According to HSE06, HfZrAs2Se2 [Imm2, orthorhombic] has a calculated band gap including spin-orbit coupling of 0.00 eV.

At the r²SCAN level, Y5CoZn4 [P4/mmm] (remark: metallic, and in good metals electrons carry most of the heat) shows a B/G of 1.73, a speed of sound (longitudinal) of 4.54 km s⁻¹, a shear sound velocity of 2.59 km s⁻¹, an average speed of sound of 2.88 km s⁻¹, a Debye temperature of 306 K and a minimum lattice contribution to the thermal conductivity of 0.69 W m-1 K-1.

At the r²SCAN+rVV10 level, Cs6I3Br2F [C2/m, monoclinic] shows a calculated minimum vertical gap between the valence and conduction bands of 4.27 eV and a calculated band gap including spin-orbit coupling of 3.99 eV.

At the r²SCAN level, Y2AuZn3 [Fmmm, orthorhombic] shows an yttrium 4d occupation number per atom of 2.5, an occupied Y 4d band center relative to the Fermi level of -2.13 eV, a gold 5d occupation number per atom of 9.6, an occupied Au 5d band center relative to the Fermi level of -4.95 eV, a zinc 3d occupation number per atom of 9.9 and an occupied Zn 3d band center relative to the Fermi level of -7.29 eV.

According to r²SCAN, Ca3Ga2Ge2 [C2/m] has a ⟨ε_2^inter⟩ (800–2500 nm) of 11.

At the r²SCAN level, Pu2TcIn [P4/mmm] shows a C_abs/V of a small sphere in water (400–700 nm) of 14 μm²/μm³ and a C_abs/V of a small sphere in water (700–1350 nm) of 3.3 μm²/μm³.

According to r²SCAN+U, MgCrV(PO4)2F2 [P1, triclinic] has a density-of-states mass of conduction electrons of 4.6 m_0, a 300 K effective density of conduction-band states N_C of 2.5e+20 cm^-3, an energy difference from the first conduction band to the next with the same spin of 1.00 eV, an E_CBM(opposite spin) − E_CBM of 1.29 eV, a valence-band hole effective mass of 43 m_0 and a m_dh* of 15 m_0.

According to r²SCAN, Na2Au2P2S6 [C2, monoclinic] has an electric field gradient (EFG) V_zz at sodium nuclei of 0.27 ×10²¹ V/m², an EFG asymmetry parameter η at the Na site of 0.96, a magnitude of the Na quadrupole coupling constant of 0.679 MHz, a highest nuclear quadrupole resonance frequency of sodium of 0.388 MHz, an electric field gradient (EFG) V_zz at phosphorus nuclei of -1.95 ×10²¹ V/m² and an EFG asymmetry parameter η at the P site of 0.50.

At the r²SCAN level, Ni3InAl2 [P4/mmm, tetragonal] shows a formation energy of -0.48 eV/atom.

At the r²SCAN+rVV10 shifted to the HSE06 gap level, AlGeTe [R-3m, rhombohedral] shows a RI at 589 nm (polarization ⊥ c) of 3.43 and an index of refraction along c at a wavelength of 589 nm of 3.20.

At the r²SCAN level, Ba2Au3As [Fmmm, orthorhombic] shows a barium 5p occupation number per atom of 6.0, an occupied Ba 5p band center relative to the Fermi level of -13.88 eV, a gold 5d occupation number per atom of 9.8, an occupied Au 5d band center relative to the Fermi level of -4.52 eV, an arsenic 4s occupation number per atom of 1.8 and an occupied As 4s band center relative to the Fermi level of -10.68 eV.

According to r²SCAN+rVV10, Tl2Sc2US6 [C2/m] has an electric field gradient (EFG) V_zz at thallium nuclei of -8.64 ×10²¹ V/m², an EFG asymmetry parameter η at the Tl site of 0.10, an electric field gradient (EFG) V_zz at scandium nuclei of 0.58 ×10²¹ V/m², an EFG asymmetry parameter η at the Sc site of 0.29, a magnitude of the Sc quadrupole coupling constant of 3.08 MHz and a highest nuclear quadrupole resonance frequency of scandium of 0.654 MHz.

At the r²SCAN level, MoCrP2 [Imm2, orthorhombic] shows an average atomic basin volume of molybdenum from Bader analysis of 13.8 Å^3, an average atomic basin volume of chromium from Bader analysis of 9.8 Å^3 and an average atomic basin volume of phosphorus from Bader analysis of 15.8 Å^3.

At the HSE06 level, Li4P2O7 [P-1] shows a calculated bandgap of 7.69 eV.

According to r²SCAN, PuB4O8 [C2/c, monoclinic] has a mean atomic volume of 8.5 Å³/atom.

At the r²SCAN level, LaRh6Sn4 [P-6m2, hexagonal] shows an incompressibility of 157 GPa.

According to r²SCAN, SrGa2TiO6 [C2/c, monoclinic] has a mean atomic volume of 14.0 Å³/atom.

According to r²SCAN, SrCaCu2F8 [I-4] has a basal-plane hole effective mass of 24 m_0.

According to r²SCAN, Pt2AgGe4 [C2/m] has an average partial charge on platinum by Bader partitioning of -0.99 e, an average partial charge on silver by Bader partitioning of 0.05 e and an average partial charge on germanium by Bader partitioning of 0.48 e.

According to r²SCAN, Hf3Co2Cu [P4/mmm, tetragonal] has a local magnetic moment on Co of 1.46 μ_B and a local magnetic moment on Cu of -0.08 μ_B.

According to HSE06, KPdCl2F [P4/mmm, tetragonal] has a calculated bandgap of 1.95 eV.

According to r²SCAN, Na5InGe2 [P21/m, monoclinic] has a distance to the convex hull of 0.0 meV per atom, an E_coh of 2.12 eV/atom and a mass density of 2.80 g/cm3.

At the r²SCAN+rVV10 level, RbGe2SiP3 [Pmc21, orthorhombic] shows a distance to the convex hull of 56 meV per atom, an E_coh of 3.75 eV/atom and a mass density of 3.23 g/cm3.

According to r²SCAN, MgRuGe [Pnma, orthorhombic] has a 450 nm reflectance of 42 %, a 550 nm reflectance of 48 %, a 633 nm reflectance of 53 % and a 650 nm reflectance of 54 %.